Crystal & Functional & Remark & Result \\
\hline
film of tetragonal zirconium dihydride (101) on tetragonal copper gallium diselenide (101) & r2SCAN+rVV10 & - & shortest nearest-neighbour distance across the interface 2.40 Å; interface dipole potential -1.02 eV \\
film of orthorhombic platinum monogermanide (011) on tetragonal tin dioxide (101) & r2SCAN+rVV10 & - & shortest nearest-neighbour distance across the interface 1.82 Å; interface dipole potential -0.89 eV \\
film of cubic strontium zirconate (100) on cubic zinc sulfide (110) & r2SCAN+rVV10 with HSE06 band edges & - & valence band offset of SrZrO$_3$ with respect to ZnS -1.06 eV; conduction band offset of SrZrO$_3$ with respect to ZnS 0.39 eV \\
film of tetragonal cadmium germanium arsenide (100) on orthorhombic InGaN$_2$(100) [wurtzite (11-20)] & r2SCAN+rVV10 & - & ideal work of separation 1.49 J/m2; shortest nearest-neighbour distance across the interface 1.86 Å; interface dipole potential -0.23 eV \\
crystalline Mo$_3$Ta/a-Al$_2$O$_3$ & DFT-r2SCAN & a learned potential made the glass & electrode work function (WF) after interface cleavage 4.522 eV; unrelaxed work of separation 2.717 J/m2 \\
P312 SrGeTeO6(11-20) on P42/mnm TiO2(101) & r2SCAN+rVV10 & - & ideal work of separation 1.63 J/m2; shortest nearest-neighbour distance across the interface 1.88 Å; interface dipole potential -0.14 eV \\
ruthenium diboride/α-Ga$_2$O$_3$(11$\bar{2}$0) & r2SCAN with HSE06 band edges & this method failed its lab check & n-type Schottky barrier height 0.56 eV; p-type Schottky barrier height 4.07 eV \\
Fm-3m PbS(110) on P2/c ScNbO4(110) & r2SCAN+rVV10 with HSE06 band edges & - & valence band offset of PbS with respect to ScNbO$_4$ 3.44 eV \\